- hexagonal BP (space group P6<sub>3</sub>/mmc), -1.5% biaxial strain in the (0001) plane: r2SCAN+rVV10 mean electron effective mass 0.40 electron masses [measured: unstrained BP (zincblende, F-43m): electron mass 0.67 m_e (300 K)]
- rhombohedral Bi<sub>2</sub>Se<sub>2</sub>S (space group R3m): TASK mean electron effective mass 0.22 electron masses
- cubic C<sub>4</sub>H<sub>6</sub>AuF<sub>6</sub>N<sub>2</sub>P (space group Pa-3), +2% uniaxial strain along [110]: HLE16 (remark: doubtful: the cells may differ in a second way, such as a distortion that only some of them made, so their differences needn't come from the stated change) mean electron effective mass 3.69 electron masses
- trigonal Al<sub>2</sub>Mg<sub>2</sub>Te<sub>5</sub> (space group P-3m1): r2SCAN+D3(BJ) mean electron effective mass 0.31 electron masses